Calculations on the recoil ejection of F from the surface of initially bare monoclinic HfO2(-111), then modified (O replaced by 2 F: 0.8 per nm²) (kick along the outward normal to the F atom, which has 3 F-Hf bonds to the surface and is outermost, 1.31 nm² cell at 0 K) with r²SCAN yield a mean d_F-Hf to the surface prior to the kick of 2.54 Å, a pre-recoil Bader charge Q_B of the F that receives the kick of -0.76 e and a mean Bader charge on the bonded Hf neighbors before the kick of 2.65 e.